DFT results

Task: estimate the r2SCAN on r2SCAN+rVV10 geometries result for a C atom (in C4H10OSi; bonded to 3 H and C) of the adsorbed product of the step O-H* + O-Si(nPr)(OMe)2* → (O)2Si(nPr)(OMe)* + MeOH (earlier: Si(nPr)(OMe)3 binds at O-H and loses OMe as MeOH) on amorphous SiO$_{2}$ surface at a coverage of 4.1 OH per nm² (adsorbed at an areal density of 0.69/nm²) (remark: one small patch, and a learned potential made the glass; the surface is metastable, as it has a lower form; the product may have lower forms).
Answer: ground-state Bader charge of C 0.06 e, Bader charge of C with the core hole (hole charge included) -1.11 e and adsorbate Bader electron gain in the core-hole state (overstates charge transfer) 0.06